First-principles data

- ZnMgTe2 (space group P-4m2, no. 115), temperature: 300: Boltzmann equation in r2SCAN+rVV10 isotropically averaged lattice contribution to the thermal conductivity at 300 K (vdW-corrected r2SCAN) 11.7 W/m·K, worst-direction phonon thermal conductivity k_ph at 300 K (Boltzmann transport, r2SCAN) 10.54 W/m·K, ratio of κ_L in the most conductive direction to that in the least conductive at 300 K (Boltzmann transport, r²SCAN) 1.17, average phonon broadening relative to mode frequency at 300 K from the BTE with the r2SCAN functional 0.90 %, r2SCAN BTE coherent share of κ_lat at 300 K 0.00 %
- V2ZnK2O7 (space group P-42_1m, no. 113), temperature: 300: Boltzmann equation in r2SCAN+rVV10 isotropically averaged lattice contribution to the thermal conductivity at 300 K (vdW-corrected r2SCAN) 1.04 W/m·K, worst-direction phonon thermal conductivity k_ph at 300 K (Boltzmann transport, r2SCAN) 0.67 W/m·K, ratio of κ_L in the most conductive direction to that in the least conductive at 300 K (Boltzmann transport, r²SCAN) 1.81, average phonon broadening relative to mode frequency at 300 K from the BTE with the r2SCAN functional 5.87 %, r2SCAN BTE coherent share of κ_lat at 300 K 37.81 %
- In4AsP3 (space group P-43m, no. 215), temperature: 300: Boltzmann equation in r2SCAN+rVV10 isotropically averaged lattice contribution to the thermal conductivity at 300 K (vdW-corrected r2SCAN) 41.2 W/m·K, worst-direction phonon thermal conductivity k_ph at 300 K (Boltzmann transport, r2SCAN) 41.24 W/m·K, ratio of κ_L in the most conductive direction to that in the least conductive at 300 K (Boltzmann transport, r²SCAN) 1.00, average phonon broadening relative to mode frequency at 300 K from the BTE with the r2SCAN functional 0.60 %, r2SCAN BTE coherent share of κ_lat at 300 K 0.00 %
- MoWS4 (space group R3m, no. 160), temperature: 300: Boltzmann equation in r2SCAN+rVV10 isotropically averaged lattice contribution to the thermal conductivity at 300 K (vdW-corrected r2SCAN) 92.0 W/m·K, average phonon broadening relative to mode frequency at 300 K from the BTE with the r2SCAN functional 0.17 %, r2SCAN BTE coherent share of κ_lat at 300 K 0.06 %
- Co2CaO4 (space group P2_1/m, no. 11), temperature: 300: Boltzmann equation in r2SCAN+rVV10 isotropically averaged lattice contribution to the thermal conductivity at 300 K (vdW-corrected r2SCAN) 30.5 W/m·K, worst-direction phonon thermal conductivity k_ph at 300 K (Boltzmann transport, r2SCAN) 16.23 W/m·K, ratio of κ_L in the most conductive direction to that in the least conductive at 300 K (Boltzmann transport, r²SCAN) 2.48, average phonon broadening relative to mode frequency at 300 K from the BTE with the r2SCAN functional 0.49 %, r2SCAN BTE coherent share of κ_lat at 300 K 1.11 %
- Co2NiCaO6 (space group P-31m, no. 162), temperature: 300: Boltzmann equation in r2SCAN+rVV10 isotropically averaged lattice contribution to the thermal conductivity at 300 K (vdW-corrected r2SCAN) 34.8 W/m·K, worst-direction phonon thermal conductivity k_ph at 300 K (Boltzmann transport, r2SCAN) 8.98 W/m·K, ratio of κ_L in the most conductive direction to that in the least conductive at 300 K (Boltzmann transport, r²SCAN) 5.32, average phonon broadening relative to mode frequency at 300 K from the BTE with the r2SCAN functional 0.51 %, r2SCAN BTE coherent share of κ_lat at 300 K 1.71 %
- BiCs2Sb (space group P2_1, no. 4), temperature: 300: Boltzmann equation in r2SCAN+rVV10 isotropically averaged lattice contribution to the thermal conductivity at 300 K (vdW-corrected r2SCAN) 0.25 W/m·K, worst-direction phonon thermal conductivity k_ph at 300 K (Boltzmann transport, r2SCAN) 0.18 W/m·K, ratio of κ_L in the most conductive direction to that in the least conductive at 300 K (Boltzmann transport, r²SCAN) 1.94, average phonon broadening relative to mode frequency at 300 K from the BTE with the r2SCAN functional 4.30 %, r2SCAN BTE coherent share of κ_lat at 300 K 31.00 %
- CaSnN2 (space group R-3m), temperature: 300: Boltzmann equation in r2SCAN+rVV10 isotropically averaged lattice contribution to the thermal conductivity at 300 K (vdW-corrected r2SCAN) 17.8 W/m·K, worst-direction phonon thermal conductivity k_ph at 300 K (Boltzmann transport, r2SCAN) 13.38 W/m·K, ratio of κ_L in the most conductive direction to that in the least conductive at 300 K (Boltzmann transport, r²SCAN) 1.49, average phonon broadening relative to mode frequency at 300 K from the BTE with the r2SCAN functional 1.60 %, r2SCAN BTE coherent share of κ_lat at 300 K 1.04 %
- Sn3As4 (space group P-43m, no. 215), temperature: 300: Boltzmann equation in r2SCAN+rVV10 isotropically averaged lattice contribution to the thermal conductivity at 300 K (vdW-corrected r2SCAN) 9.5 W/m·K, worst-direction phonon thermal conductivity k_ph at 300 K (Boltzmann transport, r2SCAN) 9.52 W/m·K, ratio of κ_L in the most conductive direction to that in the least conductive at 300 K (Boltzmann transport, r²SCAN) 1.00, average phonon broadening relative to mode frequency at 300 K from the BTE with the r2SCAN functional 0.49 %, r2SCAN BTE coherent share of κ_lat at 300 K 0.99 %
- MgHgTe2 (space group I-42d), temperature: 300: Boltzmann equation in r2SCAN+rVV10 isotropically averaged lattice contribution to the thermal conductivity at 300 K (vdW-corrected r2SCAN) 0.70 W/m·K, worst-direction phonon thermal conductivity k_ph at 300 K (Boltzmann transport, r2SCAN) 0.69 W/m·K, ratio of κ_L in the most conductive direction to that in the least conductive at 300 K (Boltzmann transport, r²SCAN) 1.05, average phonon broadening relative to mode frequency at 300 K from the BTE with the r2SCAN functional 5.00 %, r2SCAN BTE coherent share of κ_lat at 300 K 12.00 %
- MoSCl (space group F-43m), temperature: 300: Boltzmann equation in r2SCAN+rVV10 isotropically averaged lattice contribution to the thermal conductivity at 300 K (vdW-corrected r2SCAN) 7.8 W/m·K, worst-direction phonon thermal conductivity k_ph at 300 K (Boltzmann transport, r2SCAN) 7.80 W/m·K, ratio of κ_L in the most conductive direction to that in the least conductive at 300 K (Boltzmann transport, r²SCAN) 1.00, average phonon broadening relative to mode frequency at 300 K from the BTE with the r2SCAN functional 0.50 %, r2SCAN BTE coherent share of κ_lat at 300 K 1.00 %
- BeGeN2 (space group I-42d, no. 122), temperature: 300: Boltzmann equation in r2SCAN+rVV10 isotropically averaged lattice contribution to the thermal conductivity at 300 K (vdW-corrected r2SCAN) 82.2 W/m·K, worst-direction phonon thermal conductivity k_ph at 300 K (Boltzmann transport, r2SCAN) 77.25 W/m·K, ratio of κ_L in the most conductive direction to that in the least conductive at 300 K (Boltzmann transport, r²SCAN) 1.19, average phonon broadening relative to mode frequency at 300 K from the BTE with the r2SCAN functional 0.20 %, r2SCAN BTE coherent share of κ_lat at 300 K 0.00 %